DFT results

| Formula | Space group | Case | Functional | Calculated band gap [eV] |
|---|---|---|---|---|
| YNi₂Ge | - | film with its surfaces parallel to the (101̄0) planes, ≈10-Å-thick layer with the outermost Ni substituted by Co, indices in the ordered crystal's lattice basis | HSE06 hybrid DFT | 0.00 |
| rhombohedral La₂GeI₂ | R3̄m | - | HSE06 hybrid DFT | 0.71 |
| tetragonal ordered Mg₀.₅Zn₀.₅Se | I4̄2d | - | HSE06 hybrid DFT | 2.99 |
| orthorhombic RbNbS₃ | Cmc2₁ | (010) face, film 18.2 angstroms in thickness | HSE06 hybrid DFT | 0.42 |